Crystal, Symmetry, System, Method, V/N [Å³/atom]
Ti₆CoPt, #139, -2% (001) biaxial strain, r²SCAN, 15.4